Within HSE06+D3, gamma-H4NBr (P4/nmm) is found to have a calculated Eg (direct) of 5.667 eV.

Within r2SCAN, La2NiCuC (P4/mmm) is found to have a ρ_calc of 6.658 g/cm3, a nearest-neighbor distance averaged over all atoms of 2.434 angstrom, a unit-cell parameter a of 5.331 angstrom, a unit cell dimension c of 3.617 angstrom and a ⟨dNN⟩ (Cu site, 22-fold coordination) of 3.706 angstrom.

triclinic CdZnSi2SbP3 (P1) was studied in HSE06, where its longest Si–X distance (X = first-shell neighbor) equals 2.536 angstrom.

Within PBEsol, GaScGe2O7 (C2) is found to have a lowest zone-center optical phonon frequency (negative if imaginary) of -25.95 cm^-1, a one-third of the trace of the high-frequency dielectric tensor of 3.957 and a directionally averaged long-wavelength refractive index of 1.989.

Mg2YPd3 (P4/mmm) was studied in PBEsol, where its volume per atom equals 17.4 Å3/atom.

monoclinic BaSr3Cu4Sb4 (C2/m) was studied in SevenNet-l3i5 (machine-learned potential), where its shear sound speed (polycrystalline) equals 1.902 km/s and its θD from the mean sound velocity equals 210.3 K.

InAl4P5 (Imm2) (+2.25% shear strain between [100] and [001]) was studied in r2SCAN, where its nearest-neighbor distance averaged over all atoms equals 2.382 angstrom, its shortest Al–X distance (X in the first shell) equals 2.362 angstrom and its longest Al–X distance (X = first-shell neighbor) equals 2.403 angstrom.

orthorhombic Ga4AlP4As (Imm2) was studied in PBEsol+SOC, where its E_form equals -0.42 eV atom⁻¹.